{"formula": "stannite Ag2ZnSnS4", "xc": "PET-OMAD-S+D3(BJ) (machine-learned potential)", "lowest Γ-point phonon frequency excluding acoustic modes (imaginary reported as negative) [cm^-1]": 44.41}
{"formula": "inverse Heusler Fe2NiSi", "xc": "PET-OMat-S (machine-learned potential)", "lowest Γ-point phonon frequency excluding acoustic modes (imaginary reported as negative) [cm^-1]": 217.0}
{"formula": "Mn2FePt9", "sg": "P-3m1", "xc": "r²SCAN", "lowest Γ-point phonon frequency excluding acoustic modes (imaginary reported as negative) [cm^-1]": 73.26}
{"formula": "Zn4Hg3S6Se", "sg": "R3m", "case": "at 1 GPa", "xc": "Stillinger-Weber (force field)", "lowest Γ-point phonon frequency excluding acoustic modes (imaginary reported as negative) [cm^-1]": 26.76}
{"formula": "RbAgPbF6", "sg": "P312", "xc": "SevenNet-0 (machine-learned potential)", "lowest Γ-point phonon frequency excluding acoustic modes (imaginary reported as negative) [cm^-1]": 22.23}
{"formula": "InAlS3", "sg": "Cc", "xc": "PBEsol", "lowest Γ-point phonon frequency excluding acoustic modes (imaginary reported as negative) [cm^-1]": 56.35}
{"formula": "B19 VPt", "xc": "PET-OMAD-S (machine-learned potential)", "lowest Γ-point phonon frequency excluding acoustic modes (imaginary reported as negative) [cm^-1]": 97.13}
{"formula": "TiRu4Pt", "sg": "F-43m", "xc": "r²SCAN", "lowest Γ-point phonon frequency excluding acoustic modes (imaginary reported as negative) [cm^-1]": -106.7}